Calculated properties

orthorhombic As3In5O2S (Pmm2, no. 25) by r2SCAN meta-GGA -> mean nearest-neighbour (NN) distance of oxygen for a coordination number of 2 2.150 angstrom
orthorhombic ordered W0.75Mo0.25O2 (Pmm2, no. 25) by MN15 -> calculated electronic band gap 2.72 eV
tetragonal Br4CrRb2 (I4/mmm, no. 139), at the lattice parameters of Rb2CrCl4 by PBEsol+DMFT -> maximum dynamically screened moment of a d shell in the paramagnetic state 3.936 Bohr magnetons, maximum short-time (τ = 0) d-shell moment 4.038 Bohr magnetons
orthorhombic Pt6TaV (Cmmm, no. 65) by PET-OMat-S (machine-learned potential) -> heat of formation -0.59 eV/atom
tetragonal ordered Cd0.75Zn0.25Te (P-4m2, no. 115) by DFT (PBEsol) -> frequency of the lowest Γ-point optical mode (negative values denote imaginary frequencies) 34.53 cm^-1, average κL at 300 K 4.678 W/(m K), lattice contribution to the thermal conductivity normal to the c axis at 300 K 4.905 W/(m K), phonon thermal conductivity along the c-axis at 300 K 4.223 W/(m K), isotropic average of the lattice thermal conductivity tensor at 300 K in the absence of isotopic disorder 4.766 W/(m K)
orthorhombic Ir5Mo (Cmmm, no. 65) by MACE-MPA-0 (machine-learned potential) -> frequency of the lowest Γ-point optical mode (negative values denote imaginary frequencies) 99.56 cm^-1
tetragonal AgCuScY (P4mm, no. 99) by r2SCAN meta-GGA -> D_calc 6.258 g/cm^3, average nearest-neighbor distance ⟨dNN⟩ 2.888 angstrom, lattice parameter a 3.402 angstrom, unit cell dimension c 6.999 angstrom, ⟨dNN⟩ (Cu site, 13-fold coordination) 3.079 angstrom
tetragonal Br2Cl2PbSr (P-4m2, no. 115) by PET-OMAD-S (machine-learned potential) (remark: doubtful: the cell and its end members may not have kept one structure) -> excess enthalpy over a mechanical mixture of P4/mmm SrPbCl4 and P4/mmm SrPbBr4 10.25 meV per atom
monoclinic Co3IrNi (Cm, no. 8) by HSE06 hybrid DFT -> calculated electronic band gap 0.00 eV
monoclinic Al3CoY2 (Cm, no. 8) by r2SCAN meta-GGA -> average Al-site bond length (first coordination sphere) 2.483 angstrom
monoclinic CdHgMgSe3 (Cm, no. 8) by HSE06 hybrid DFT -> calculated electronic band gap 1.54 eV
FrGaO2 (I-42d) by r2SCAN0 -> calculated electronic band gap 5.89 eV
monoclinic N3Nb2V4 (C2, no. 5) by HSE06 hybrid DFT -> mean atomic volume 11.2 Å3/atom
cubic Mo2NbTi (Fm-3m, no. 225) by DFT (PBEsol) -> D_calc 8.767 g/cm^3, average nearest-neighbor distance ⟨dNN⟩ 2.735 angstrom, lattice parameter a 6.317 angstrom, ⟨dNN⟩ (Mo site, 8-fold coordination) 2.735 angstrom
monoclinic GaLi5O4 (P2/m, no. 10) by SevenNet-l3i5 (machine-learned potential) -> K0 97 GPa
trigonal In2Sn2Te5 (P-3m1, no. 164) by rVV10 -> D(E) averaged from about 0.2 eV below to about 0.2 eV above EF 0.303 states/eV per atom, Voigt–Reuss–Hill shear modulus 7.37 GPa, E_VRH 20.65 GPa, C11 54.78 GPa, C12 28.54 GPa, C13 26.38 GPa
trigonal C2Hf3N (P-3m1, no. 164), sheared by +5.4% between the [0001] and [1-100] axes by vdW-DF-C09 -> calculated electronic band gap 0.00 eV
tetragonal Cu2O2Sr (I41/amd, no. 141), -1.6% uniaxial deformation along [110] by HSE06 hybrid DFT -> calculated electronic band gap 3.08 eV; vs expt.: unstrained Cu2O2Sr (tetragonal, I41/amd): optical gap = 3.3 eV (direct, approximate)
Cu2GaAlO4 (P-6m2) by DFT (PBEsol) (remark: doubtful) -> lattice contribution to the thermal conductivity normal to the c axis at 300 K 26.25 W/(m K)
cubic AgLiPtSn (F-43m, no. 216), at the lattice parameters of LiMgPtSn by DFT (PBEsol) -> average nearest-neighbor distance ⟨dNN⟩ 2.778 angstrom, ⟨dNN⟩ (Ag site, 8-fold coordination) 2.778 angstrom
InAl2NP2 (I-4m2), +1.5% shear strain between [100] and [001] by DFT (PBEsol) -> frequency of the lowest Γ-point optical mode (negative values denote imaginary frequencies) 78.76 cm^-1, average κL at 300 K 12.81 W/(m K), lattice contribution to the thermal conductivity normal to the c axis at 300 K 15.92 W/(m K), isotropic average of the lattice thermal conductivity tensor at 300 K in the absence of isotopic disorder 12.83 W/(m K)
tetragonal Al6NiRu5 (P4/mmm, no. 123) by MS0 (remark: doubtful: it includes the strain energy of another functional's geometry) -> heat of formation -0.76 eV/atom
LiSnBr3 (P21/m) by r2SCAN meta-GGA -> lattice parameter a 7.246 angstrom, cell parameter along the b axis 4.344 angstrom, unit cell dimension c 10.22 angstrom, D_calc 3.773 g/cm^3, average nearest-neighbor distance ⟨dNN⟩ 2.669 angstrom, lattice angle β of the conventional cell 90.77 degrees
orthorhombic CdGeO4Pb (Pmc21, no. 26) by r2SCAN meta-GGA -> frequency of the lowest Γ-point optical mode (negative values denote imaginary frequencies) 62.84 cm^-1